HgMn3O7(001) (P-1), on: cation by r2SCAN+U → adsorption energy of H2O on a metal or metalloid ion -0.98 eV, adsorption energy of NH3 on a metal or metalloid ion -1.45 eV, adsorption energy of H2O on a metal or metalloid ion less that of NH3 0.46 eV
CuLaMo2Ni2O12Sr2(001) (P2_1), on: cation by r2SCAN+U (remark: with the H2O split) → adsorption energy of H2O on a metal or metalloid ion -1.75 eV, adsorption energy of CO on a metal or metalloid ion less that of H2O 0.31 eV
Dy2Mn3O14Sb3(100) (C2/m) by r2SCAN+U → adsorption energy of H2O on a metal or metalloid ion -0.90 eV, adsorption energy of NH3 on a metal or metalloid ion -0.86 eV, adsorption energy of H2O on a metal or metalloid ion less that of NH3 -0.04 eV
delafossite CuGaO2 (R-3m), (01-12) surface, on: cation by r2SCAN → adsorption energy of H2O on a metal or metalloid ion -0.69 eV, adsorption energy of NH3 on a metal or metalloid ion -0.92 eV, adsorption energy of H2O on a metal or metalloid ion less that of NH3 0.23 eV
CuHf3Na5O18Te3(001) (P-1), on: cation by r2SCAN → adsorption energy of H2O on a metal or metalloid ion -0.63 eV, adsorption energy of NH3 on a metal or metalloid ion -0.70 eV, adsorption energy of H2O on a metal or metalloid ion less that of NH3 0.08 eV
zircon-type LuVO4 (I41/amd), (100) surface, on: cation by r2SCAN → adsorption energy of H2O on a metal or metalloid ion -0.92 eV, adsorption energy of NH3 on a metal or metalloid ion -1.06 eV, adsorption energy of H2O on a metal or metalloid ion less that of NH3 0.14 eV
NbO4Sc(001) (C2/m), on: cation by r2SCAN → adsorption energy of H2O on a metal or metalloid ion -0.70 eV, adsorption energy of NH3 on a metal or metalloid ion -0.77 eV, adsorption energy of H2O on a metal or metalloid ion less that of NH3 0.07 eV
GaIrO8V2(121) (Pnnm) by r2SCAN+U → adsorption energy of H2O on a metal or metalloid ion -1.54 eV, adsorption energy of NH3 on a metal or metalloid ion -2.37 eV, adsorption energy of H2O on a metal or metalloid ion less that of NH3 0.84 eV
GeMgNiO4(001) (Imma) by r2SCAN → adsorption energy of H2O on a metal or metalloid ion -1.33 eV, adsorption energy of CO on a metal or metalloid ion -0.82 eV, adsorption energy of CO on a metal or metalloid ion less that of H2O 0.51 eV
ilmenite-type CuO3V(0001) (R-3), on: cation by r2SCAN+U → adsorption energy of H2O on a metal or metalloid ion -0.67 eV, adsorption energy of NH3 on a metal or metalloid ion -1.01 eV, adsorption energy of H2O on a metal or metalloid ion less that of NH3 0.33 eV
MgO8PtV2(001) (C2/m), on: cation by r2SCAN+U → adsorption energy of H2O on a metal or metalloid ion -1.41 eV, adsorption energy of NH3 on a metal or metalloid ion -1.46 eV, adsorption energy of H2O on a metal or metalloid ion less that of NH3 0.05 eV
pyrochlore-type O3W(100), on: cation by r2SCAN+U (remark: with the H2O split) → adsorption energy of H2O on a metal or metalloid ion -1.52 eV, adsorption energy of H2O on a metal or metalloid ion less that of NH3 0.35 eV
ordered PbZr0.5Ti0.5O3(110) (I4mm) by r2SCAN → adsorption energy of H2O on a metal or metalloid ion -1.05 eV, adsorption energy of CO on a metal or metalloid ion -0.48 eV, adsorption energy of CO on a metal or metalloid ion less that of H2O 0.57 eV
B3HgLiO12Si3(1-10) (P-1), on: cation by r2SCAN → adsorption energy of H2O on a metal or metalloid ion -0.50 eV, adsorption energy of NH3 on a metal or metalloid ion -0.87 eV, adsorption energy of H2O on a metal or metalloid ion less that of NH3 0.36 eV
Ca3O12Ti5(010) (R-3c) by r2SCAN+U (remark: with the H2O split) → adsorption energy of H2O on a metal or metalloid ion -2.51 eV, adsorption energy of CO on a metal or metalloid ion less that of H2O 0.94 eV
B6Ca3Ge2O18Sn(001) (P-1), on: cation by r2SCAN → adsorption energy of H2O on a metal or metalloid ion -1.05 eV, adsorption energy of NH3 on a metal or metalloid ion -1.28 eV, adsorption energy of H2O on a metal or metalloid ion less that of NH3 0.23 eV